N12 gives YScSb (I4/mmm) a computed band gap of 0.00 eV.
DFT-HSE06 gives SrCaNI (P-3m1) (P3m1 order with 50% unlike pairs) a density of 4.488 g/cm³, a mean distance to the nearest neighbour of 2.757 Å, a lattice constant a of 3.900 Å and a lattice constant c of 30.18 Å.
DFT-r2SCAN predicts that SrCoCu4 (P-6m2) has a volume of 15.6 Å³/atom.
DFT-r2SCAN predicts that rhombohedral LaAlO3 (R-3c) has a formation energy of -3.69 eV/atom. Experimentally, it has a formation enthalpy of -3588 kJ/mol for La2Al2O6 (298 K).